Simulation summary

BaCdAsH (#129) | DD-r2SCANH with spin-orbit coupling | DD-r2SCANH minimum direct gap minus fundamental gap 0.00 eV
CuHgSeI (#55) | DD-r2SCANH with spin-orbit coupling | DD-r2SCANH minimum direct gap minus fundamental gap 0.00 eV